DFT results

| compound | symmetry | theory | result |
|---|---|---|---|
| Zr3Nb3Ir2 | R32 | r²SCAN | E_form -0.47 eV atom⁻¹ |
| BaBeSnO4 | Cm | CAM-B3LYP | computed electronic band gap 7.54 eV |